- bulk ZnSe (F-43m) in which 1.56% of the zinc sites are occupied by indium (impurity density 3.4×10²⁰ cm⁻³), neutral dopants arranged periodically, fixed undoped r2SCAN cell, without spin-orbit interaction: DFT (r2SCAN) (remark: the same calculation in HSE06 missed its lab check) Burstein–Moss shift of the undoped host at the same electron concentration in the rigid-band approximation 0.953 eV, rigid-band electron optical effective mass of the undoped host at equal carrier density 0.300 mₑ, bare plasma energy for the same number of electrons in the rigid bands of the undoped host 1.26 eV